Relaxed structures from a DFT study of the Zn vacancy at the threading edge (a-type) dislocation in ZnO (P63mc)

They can include metastable forms and reference structures, such as a clean host or a free molecule. Learned potentials proposed many of the starting structures, and made any amorphous part.

The defect in the dipole's cell (O340Zn339), relaxed in r2SCAN:
679
Lattice="27.3351 0 0 1.646 28.0585 -0.0001 0 0 10.4225" pbc="T T T"
Zn 9.097 9.173 0.002
Zn 7.663 12.105 0
Zn 21.31 14.057 0.001
Zn 9.221 14.907 0
Zn 4.496 17.711 -0.001
Zn 10.8 17.702 0
Zn 7.651 17.757 0.001
Zn 17.809 22.911 0.006
Zn 24.772 22.889 0.008
O 9.119 9.223 1.944
O 6.181 9.273 1.935
O 4.56 12.007 1.946
O 18.289 14.261 1.947
O 24.336 14.257 1.946
O 22.759 17.042 1.884
O 19.856 17.053 1.886
O 18.687 20.144 1.863
O 23.914 20.13 1.859
O 15.619 20.346 1.946
O 26.985 20.338 1.944
O 21.286 22.74 1.928
O 16.258 0.242 1.978
O 19.639 0.164 1.977
O 23.023 0.19 1.977
O 26.458 0.32 1.978
O 12.835 0.423 1.981
O 2.578 0.505 1.98
O 6.009 0.648 1.986
O 9.406 0.619 1.986
O 17.961 2.909 1.975
O 21.331 2.879 1.974
O 24.717 2.933 1.974
O 14.575 3.024 1.977
O 0.809 3.075 1.976
O 11.149 3.231 1.984
O 4.263 3.287 1.984
O 7.705 3.45 1.999
O 19.667 5.623 1.971
O 23.001 5.628 1.971
O 16.332 5.7 1.972
O 26.355 5.716 1.97
O 2.415 5.893 1.972
O 12.97 5.857 1.974
O 9.532 6.138 1.988
O 5.879 6.205 1.989
O 21.325 8.421 1.965
O 18.142 8.476 1.964
O 24.512 8.481 1.963
O 15.009 8.634 1.962
O 27.648 8.65 1.96
O 11.965 8.848 1.957
O 3.348 8.887 1.952
O 19.766 11.281 1.958
O 22.869 11.282 1.958
O 16.703 11.453 1.958
O 25.934 11.458 1.957
O 1.609 11.71 1.955
O 13.69 11.686 1.957
O 10.74 11.969 1.95
O 7.664 12.122 1.954
O 21.311 14.094 1.953
O 15.293 14.527 1.954
O 27.331 14.538 1.952
O 2.995 14.784 1.955
O 12.298 14.76 1.957
O 6.087 14.924 1.96
O 9.226 14.914 1.961
O 16.904 17.36 1.954
O 25.71 17.357 1.953
O 1.397 17.576 1.958
O 13.886 17.566 1.959
O 4.497 17.713 1.963
O 10.801 17.705 1.964
O 7.652 17.756 1.965
O 2.813 20.459 1.96
O 6.033 20.529 1.965
O 9.265 20.53 1.966
O 12.472 20.464 1.961
O 17.816 22.879 1.993
O 24.765 22.852 1.994
O 14.368 23.11 1.973
O 28.236 23.076 1.971
O 4.293 23.209 1.972
O 11.001 23.229 1.974
O 7.651 23.262 1.974
O 19.597 25.518 1.98
O 22.974 25.499 1.98
O 26.412 25.629 1.978
O 16.171 25.687 1.979
O 2.534 25.815 1.976
O 5.956 25.948 1.979
O 12.74 25.885 1.979
O 9.347 25.973 1.98
Zn 19.638 2.041 2.592
Zn 16.243 2.123 2.593
Zn 23.035 2.069 2.593
Zn 26.461 2.202 2.593
Zn 12.819 2.31 2.594
Zn 2.581 2.391 2.595
Zn 6.017 2.542 2.598
Zn 9.382 2.515 2.597
Zn 21.334 4.75 2.596
Zn 17.983 4.78 2.595
Zn 24.696 4.806 2.595
Zn 0.753 4.948 2.594
Zn 14.619 4.897 2.595
Zn 11.201 5.105 2.598
Zn 4.201 5.161 2.599
Zn 7.7 5.356 2.604
Zn 19.718 7.486 2.601
Zn 22.936 7.491 2.6
Zn 16.527 7.557 2.6
Zn 26.132 7.571 2.599
Zn 1.917 7.711 2.595
Zn 13.41 7.685 2.597
Zn 4.921 7.907 2.595
Zn 10.39 7.865 2.598
Zn 18.179 10.33 2.601
Zn 21.318 10.275 2.601
Zn 24.459 10.335 2.6
Zn 15.114 10.491 2.596
Zn 27.529 10.505 2.595
Zn 3.199 10.737 2.588
Zn 12.106 10.702 2.591
Zn 6.141 11.099 2.605
Zn 9.159 11.056 2.608
Zn 19.744 13.125 2.598
Zn 22.879 13.125 2.598
Zn 16.698 13.308 2.59
Zn 25.932 13.313 2.589
Zn 13.708 13.545 2.591
Zn 1.587 13.567 2.589
Zn 4.584 13.848 2.601
Zn 10.711 13.813 2.601
Zn 7.653 13.959 2.609
Zn 21.304 15.931 2.563
Zn 18.278 16.11 2.578
Zn 24.339 16.105 2.577
Zn 15.316 16.387 2.593
Zn 27.304 16.396 2.593
Zn 2.991 16.637 2.599
Zn 12.297 16.613 2.599
Zn 6.087 16.775 2.605
Zn 9.212 16.765 2.605
Zn 19.932 18.844 2.565
Zn 22.676 18.828 2.568
Zn 17.09 19.23 2.563
Zn 25.513 19.226 2.561
Zn 1.262 19.437 2.586
Zn 14.015 19.427 2.588
Zn 4.439 19.575 2.593
Zn 7.649 19.619 2.597
Zn 10.853 19.566 2.595
Zn 19.594 21.809 2.582
Zn 22.971 21.781 2.585
Zn 16.048 22.182 2.567
Zn 26.541 22.171 2.565
Zn 2.623 22.322 2.582
Zn 12.661 22.325 2.584
Zn 5.983 22.397 2.59
Zn 9.319 22.398 2.592
Zn 21.282 24.601 2.567
Zn 24.716 24.727 2.577
Zn 17.851 24.757 2.577
Zn 14.413 24.986 2.587
Zn 28.18 24.95 2.585
Zn 4.274 25.086 2.591
Zn 7.657 25.137 2.595
Zn 11.024 25.104 2.594
Zn 19.578 27.402 2.588
Zn 22.981 27.38 2.589
Zn 26.413 27.512 2.59
Zn 16.154 27.574 2.59
Zn 2.537 27.697 2.592
Zn 5.969 27.832 2.595
Zn 12.725 27.771 2.593
Zn 9.347 27.855 2.598
Zn 7.634 8.38 2.778
O 21.311 20.197 2.922
O 21.305 15.875 4.517
O 18.215 16.031 4.534
O 24.402 16.028 4.533
O 19.704 18.674 4.516
O 22.903 18.664 4.519
O 17.004 19.215 4.537
O 25.6 19.213 4.535
O 16.244 2.14 4.583
O 19.638 2.058 4.582
O 23.034 2.089 4.581
O 26.462 2.231 4.581
O 12.816 2.333 4.586
O 2.583 2.415 4.586
O 6.014 2.547 4.593
O 9.385 2.52 4.593
O 17.984 4.794 4.577
O 21.334 4.765 4.577
O 24.694 4.824 4.576
O 14.62 4.912 4.579
O 0.753 4.968 4.577
O 11.198 5.122 4.587
O 4.208 5.181 4.588
O 7.706 5.32 4.606
O 19.718 7.49 4.569
O 22.934 7.497 4.568
O 16.528 7.557 4.566
O 26.129 7.574 4.564
O 1.913 7.711 4.558
O 13.409 7.683 4.562
O 4.903 7.906 4.55
O 10.394 7.864 4.557
O 7.619 8.062 4.613
O 18.171 10.319 4.564
O 21.317 10.269 4.565
O 24.465 10.326 4.564
O 15.097 10.473 4.562
O 27.542 10.49 4.561
O 3.208 10.736 4.556
O 12.094 10.696 4.56
O 9.134 10.999 4.559
O 6.161 11.05 4.553
O 19.735 13.102 4.558
O 22.887 13.103 4.558
O 16.664 13.271 4.555
O 25.964 13.278 4.554
O 13.688 13.531 4.562
O 1.606 13.555 4.56
O 4.602 13.826 4.561
O 10.691 13.787 4.564
O 7.652 13.933 4.564
O 15.297 16.37 4.563
O 27.322 16.381 4.562
O 3.007 16.62 4.567
O 12.281 16.595 4.568
O 9.205 16.75 4.57
O 6.092 16.76 4.57
O 1.3 19.423 4.565
O 13.978 19.412 4.566
O 4.453 19.566 4.57
O 7.649 19.612 4.573
O 10.839 19.556 4.571
O 19.428 21.9 4.618
O 23.15 21.888 4.623
O 15.999 22.187 4.576
O 26.592 22.179 4.574
O 2.638 22.331 4.576
O 12.645 22.331 4.578
O 5.986 22.405 4.578
O 9.315 22.404 4.579
O 21.281 24.573 4.589
O 17.833 24.807 4.579
O 24.736 24.784 4.578
O 14.403 25.011 4.581
O 28.19 24.982 4.579
O 4.277 25.107 4.581
O 11.02 25.121 4.583
O 7.657 25.153 4.583
O 19.58 27.412 4.587
O 22.978 27.392 4.586
O 26.419 27.549 4.582
O 16.148 27.604 4.584
O 2.54 27.728 4.583
O 12.722 27.791 4.586
O 5.969 27.851 4.586
O 9.345 27.871 4.588
Zn 21.306 19.754 4.898
Zn 5.933 6.252 5.148
Zn 19.638 0.174 5.199
Zn 23.019 0.202 5.196
Zn 16.261 0.251 5.195
Zn 26.459 0.349 5.196
Zn 12.833 0.445 5.197
Zn 2.58 0.532 5.199
Zn 9.406 0.63 5.2
Zn 6.008 0.659 5.2
Zn 17.961 2.92 5.198
Zn 21.329 2.89 5.198
Zn 24.716 2.948 5.195
Zn 14.576 3.036 5.194
Zn 0.812 3.096 5.193
Zn 11.145 3.247 5.193
Zn 4.269 3.311 5.193
Zn 7.704 3.433 5.197
Zn 19.666 5.624 5.196
Zn 23.001 5.63 5.195
Zn 16.328 5.699 5.19
Zn 26.361 5.718 5.186
Zn 2.437 5.898 5.17
Zn 12.955 5.856 5.176
Zn 9.496 6.159 5.158
Zn 21.325 8.41 5.203
Zn 18.14 8.462 5.202
Zn 24.512 8.468 5.201
Zn 15.008 8.616 5.198
Zn 27.646 8.632 5.197
Zn 11.973 8.838 5.196
Zn 3.333 8.882 5.193
Zn 6.184 9.233 5.205
Zn 9.097 9.172 5.213
Zn 19.759 11.256 5.208
Zn 22.874 11.257 5.208
Zn 16.687 11.424 5.202
Zn 25.948 11.43 5.202
Zn 1.612 11.698 5.195
Zn 13.684 11.672 5.196
Zn 10.725 11.944 5.201
Zn 4.571 11.987 5.199
Zn 7.663 12.104 5.211
Zn 21.311 14.051 5.199
Zn 18.254 14.205 5.204
Zn 24.371 14.202 5.204
Zn 15.279 14.513 5.192
Zn 27.344 14.524 5.192
Zn 12.282 14.744 5.202
Zn 3.008 14.771 5.202
Zn 6.091 14.916 5.21
Zn 9.22 14.905 5.211
Zn 19.814 16.91 5.223
Zn 22.802 16.899 5.223
Zn 16.899 17.358 5.167
Zn 25.714 17.357 5.167
Zn 1.41 17.571 5.203
Zn 13.873 17.559 5.204
Zn 4.504 17.712 5.209
Zn 10.794 17.703 5.21
Zn 7.652 17.758 5.211
Zn 18.616 20.141 5.211
Zn 23.988 20.133 5.213
Zn 15.576 20.361 5.207
Zn 27.029 20.357 5.206
Zn 2.831 20.474 5.206
Zn 6.038 20.541 5.209
Zn 9.261 20.541 5.209
Zn 12.454 20.475 5.208
Zn 21.289 22.665 5.224
Zn 17.776 22.928 5.184
Zn 24.807 22.907 5.184
Zn 14.358 23.138 5.199
Zn 28.245 23.11 5.198
Zn 4.295 23.234 5.202
Zn 10.998 23.249 5.203
Zn 7.651 23.281 5.204
Zn 19.605 25.509 5.188
Zn 22.966 25.49 5.188
Zn 16.168 25.715 5.196
Zn 26.415 25.663 5.196
Zn 2.536 25.846 5.199
Zn 12.739 25.907 5.2
Zn 5.957 25.97 5.201
Zn 9.347 25.991 5.202
O 21.307 19.901 6.793
O 6.181 9.272 7.146
O 21.311 14.092 7.15
O 16.892 17.357 7.145
O 25.722 17.354 7.144
O 16.258 0.241 7.189
O 19.639 0.163 7.189
O 23.024 0.189 7.187
O 26.462 0.325 7.188
O 12.832 0.428 7.191
O 2.579 0.506 7.191
O 6.009 0.648 7.198
O 9.405 0.62 7.198
O 17.961 2.909 7.186
O 21.33 2.878 7.186
O 24.717 2.933 7.186
O 14.576 3.024 7.188
O 0.81 3.076 7.188
O 11.148 3.232 7.195
O 4.264 3.287 7.196
O 7.705 3.45 7.211
O 19.667 5.623 7.183
O 23 5.627 7.182
O 16.333 5.699 7.183
O 26.354 5.715 7.182
O 2.416 5.893 7.183
O 12.969 5.855 7.185
O 9.532 6.139 7.199
O 5.879 6.205 7.201
O 21.325 8.42 7.176
O 18.142 8.475 7.176
O 24.512 8.48 7.175
O 15.008 8.631 7.174
O 27.649 8.648 7.172
O 11.964 8.847 7.168
O 3.348 8.886 7.163
O 9.119 9.222 7.156
O 19.766 11.28 7.17
O 22.87 11.28 7.17
O 16.7 11.446 7.17
O 25.937 11.452 7.17
O 1.61 11.707 7.166
O 13.689 11.684 7.168
O 4.561 12.006 7.158
O 10.74 11.968 7.162
O 7.664 12.121 7.165
O 18.277 14.248 7.164
O 24.348 14.244 7.164
O 15.29 14.521 7.165
O 27.334 14.532 7.164
O 2.997 14.782 7.167
O 12.296 14.758 7.169
O 6.087 14.923 7.172
O 9.225 14.914 7.172
O 19.833 17.009 7.158
O 22.782 16.999 7.158
O 1.406 17.576 7.17
O 13.877 17.566 7.171
O 4.5 17.713 7.174
O 10.798 17.706 7.175
O 7.652 17.757 7.177
O 18.599 20.188 7.169
O 24.005 20.178 7.17
O 15.597 20.346 7.175
O 27.007 20.338 7.173
O 2.824 20.463 7.176
O 6.036 20.53 7.179
O 9.262 20.532 7.18
O 12.462 20.467 7.177
O 21.288 22.721 7.219
O 17.773 22.924 7.175
O 24.811 22.9 7.174
O 14.359 23.115 7.184
O 28.244 23.082 7.182
O 4.296 23.212 7.184
O 10.997 23.232 7.185
O 7.651 23.264 7.185
O 19.595 25.515 7.185
O 22.977 25.495 7.185
O 26.422 25.642 7.187
O 16.162 25.7 7.188
O 2.537 25.818 7.188
O 5.957 25.949 7.19
O 12.737 25.888 7.191
O 9.347 25.974 7.192
Zn 19.948 18.889 7.697
Zn 22.658 18.876 7.694
Zn 19.476 21.918 7.736
Zn 23.098 21.9 7.732
Zn 19.638 2.04 7.805
Zn 16.244 2.123 7.804
Zn 23.034 2.069 7.804
Zn 26.462 2.205 7.805
Zn 12.817 2.313 7.806
Zn 2.581 2.392 7.807
Zn 6.017 2.543 7.81
Zn 9.382 2.516 7.809
Zn 21.334 4.749 7.807
Zn 17.983 4.78 7.807
Zn 24.695 4.806 7.806
Zn 0.754 4.949 7.805
Zn 14.619 4.897 7.806
Zn 11.201 5.106 7.81
Zn 4.201 5.161 7.811
Zn 7.7 5.356 7.815
Zn 19.718 7.486 7.813
Zn 22.935 7.491 7.812
Zn 16.528 7.555 7.812
Zn 26.131 7.57 7.811
Zn 1.918 7.71 7.808
Zn 13.409 7.683 7.81
Zn 4.922 7.907 7.807
Zn 10.389 7.865 7.81
Zn 18.18 10.328 7.813
Zn 21.318 10.275 7.814
Zn 24.459 10.334 7.813
Zn 15.11 10.486 7.81
Zn 27.532 10.501 7.809
Zn 3.2 10.736 7.8
Zn 12.105 10.7 7.802
Zn 6.141 11.097 7.816
Zn 9.159 11.055 7.82
Zn 19.748 13.126 7.808
Zn 22.876 13.126 7.808
Zn 16.688 13.297 7.808
Zn 25.941 13.302 7.807
Zn 13.704 13.542 7.802
Zn 1.592 13.564 7.8
Zn 4.586 13.846 7.812
Zn 10.709 13.811 7.813
Zn 7.653 13.958 7.821
Zn 21.304 15.918 7.813
Zn 18.243 16.093 7.802
Zn 24.375 16.089 7.802
Zn 15.308 16.382 7.794
Zn 27.312 16.392 7.794
Zn 2.998 16.633 7.81
Zn 12.291 16.61 7.81
Zn 6.089 16.774 7.816
Zn 9.21 16.764 7.817
Zn 17.04 19.201 7.817
Zn 25.565 19.195 7.818
Zn 1.285 19.433 7.808
Zn 13.992 19.423 7.809
Zn 4.446 19.573 7.81
Zn 7.649 19.618 7.812
Zn 10.845 19.565 7.812
Zn 16.033 22.185 7.785
Zn 26.557 22.174 7.783
Zn 2.628 22.326 7.797
Zn 12.656 22.329 7.799
Zn 5.984 22.399 7.804
Zn 9.318 22.4 7.805
Zn 21.282 24.619 7.797
Zn 17.838 24.789 7.801
Zn 24.731 24.761 7.802
Zn 14.409 24.991 7.802
Zn 28.185 24.955 7.8
Zn 4.276 25.088 7.804
Zn 7.657 25.138 7.808
Zn 11.023 25.106 7.807
Zn 19.578 27.401 7.799
Zn 22.981 27.38 7.8
Zn 26.418 27.523 7.803
Zn 16.15 27.583 7.803
Zn 2.538 27.7 7.804
Zn 5.97 27.834 7.807
Zn 12.723 27.774 7.806
Zn 9.347 27.856 7.81
Zn 7.634 8.379 7.989
O 20.06 18.796 9.623
O 22.538 18.785 9.619
O 16.242 2.142 9.794
O 19.638 2.06 9.794
O 23.035 2.091 9.792
O 26.463 2.23 9.793
O 12.816 2.331 9.798
O 2.582 2.413 9.798
O 6.014 2.546 9.805
O 9.385 2.518 9.805
O 17.984 4.795 9.789
O 21.334 4.766 9.788
O 24.695 4.825 9.788
O 14.62 4.913 9.79
O 0.753 4.968 9.789
O 11.198 5.122 9.799
O 4.207 5.181 9.799
O 7.706 5.32 9.818
O 19.718 7.492 9.781
O 22.934 7.498 9.78
O 16.528 7.559 9.778
O 26.128 7.577 9.776
O 1.911 7.714 9.77
O 13.411 7.686 9.774
O 4.902 7.907 9.762
O 10.395 7.865 9.769
O 7.619 8.063 9.825
O 18.172 10.323 9.777
O 21.317 10.271 9.777
O 24.464 10.33 9.776
O 15.105 10.482 9.776
O 27.535 10.499 9.774
O 3.205 10.739 9.767
O 12.097 10.699 9.772
O 9.135 11.001 9.771
O 6.16 11.052 9.764
O 19.739 13.108 9.768
O 22.882 13.109 9.767
O 16.685 13.293 9.773
O 25.943 13.3 9.772
O 13.696 13.536 9.774
O 1.597 13.56 9.772
O 4.598 13.829 9.772
O 10.694 13.79 9.775
O 7.652 13.935 9.776
O 21.304 15.873 9.76
O 18.265 16.083 9.762
O 24.351 16.081 9.762
O 15.323 16.379 9.769
O 27.295 16.39 9.768
O 2.993 16.624 9.779
O 12.293 16.599 9.78
O 6.088 16.763 9.781
O 9.209 16.752 9.782
O 17.177 19.201 9.782
O 25.424 19.198 9.782
O 1.23 19.424 9.785
O 14.047 19.413 9.786
O 4.428 19.567 9.786
O 7.649 19.613 9.788
O 10.863 19.558 9.788
O 23.117 21.94 9.754
O 19.459 21.952 9.756
O 16.029 22.18 9.789
O 26.562 22.172 9.787
O 2.627 22.325 9.789
O 12.657 22.325 9.791
O 5.983 22.401 9.791
O 9.319 22.401 9.792
O 21.281 24.616 9.797
O 17.835 24.799 9.8
O 24.733 24.775 9.8
O 14.407 25 9.795
O 28.186 24.971 9.793
O 4.275 25.101 9.794
O 7.656 25.149 9.795
O 11.022 25.115 9.795
O 19.576 27.418 9.796
O 22.982 27.398 9.795
O 26.42 27.545 9.795
O 16.147 27.6 9.797
O 2.539 27.722 9.795
O 5.968 27.848 9.798
O 12.723 27.786 9.799
O 9.346 27.868 9.8
Zn 19.86 17.042 10.345
Zn 22.754 17.034 10.345
Zn 18.884 20.142 10.339
Zn 23.71 20.133 10.338
Zn 19.638 0.173 10.409
Zn 23.021 0.204 10.408
Zn 16.259 0.253 10.408
Zn 26.459 0.346 10.409
Zn 12.833 0.443 10.409
Zn 2.579 0.529 10.41
Zn 9.407 0.627 10.411
Zn 6.008 0.657 10.412
Zn 17.96 2.92 10.409
Zn 21.33 2.891 10.409
Zn 24.717 2.949 10.407
Zn 14.575 3.038 10.406
Zn 0.812 3.096 10.405
Zn 11.145 3.247 10.405
Zn 4.268 3.31 10.404
Zn 7.704 3.432 10.408
Zn 19.665 5.625 10.407
Zn 23.002 5.632 10.406
Zn 16.328 5.701 10.401
Zn 26.361 5.72 10.398
Zn 2.436 5.9 10.382
Zn 12.956 5.858 10.388
Zn 9.496 6.159 10.37
Zn 5.933 6.253 10.36
Zn 21.325 8.412 10.414
Zn 18.14 8.465 10.413
Zn 24.512 8.472 10.412
Zn 15.01 8.622 10.409
Zn 27.644 8.639 10.408
Zn 11.973 8.84 10.408
Zn 3.332 8.884 10.405
Zn 6.184 9.234 10.416
Zn 19.76 11.263 10.418
Zn 22.873 11.264 10.418
Zn 16.695 11.44 10.413
Zn 25.941 11.446 10.412
Zn 1.61 11.702 10.407
Zn 13.686 11.676 10.409
Zn 10.726 11.946 10.412
Zn 4.57 11.989 10.41
Zn 18.279 14.242 10.409
Zn 24.344 14.239 10.409
Zn 15.285 14.519 10.405
Zn 27.338 14.531 10.405
Zn 12.286 14.745 10.415
Zn 3.004 14.773 10.414
Zn 6.09 14.917 10.421
Zn 16.912 17.356 10.41
Zn 25.7 17.356 10.41
Zn 1.393 17.57 10.415
Zn 13.888 17.557 10.416
Zn 15.689 20.335 10.405
Zn 26.914 20.329 10.403
Zn 2.787 20.463 10.415
Zn 6.026 20.535 10.418
Zn 9.272 20.536 10.419
Zn 12.498 20.464 10.416
Zn 21.29 22.667 10.354
Zn 14.378 23.121 10.41
Zn 28.225 23.092 10.41
Zn 4.287 23.225 10.413
Zn 11.006 23.241 10.414
Zn 7.651 23.275 10.415
Zn 19.604 25.515 10.406
Zn 22.968 25.497 10.407
Zn 16.17 25.709 10.41
Zn 26.413 25.656 10.411
Zn 2.532 25.838 10.411
Zn 12.743 25.9 10.411
Zn 5.955 25.965 10.412
Zn 9.348 25.987 10.413
